Simulation summary

With GGA-PBEsol, we obtain for rhombohedral Mg2Pb5S5Se2 [R3m] a lowest Γ-point phonon frequency excluding acoustic modes (imaginary reported as negative) of 28.32 cm-1, a direction-averaged lattice contribution to the thermal conductivity at 300 K of 1.110 W/(m·K), a lattice thermal conductivity perpendicular to the c axis at 300 K of 1.169 W/(m·K), a κL,c(300 K) of 0.991 W/(m·K) and a directionally averaged lattice thermal conductivity at 300 K without isotope scattering of 1.111 W/(m·K).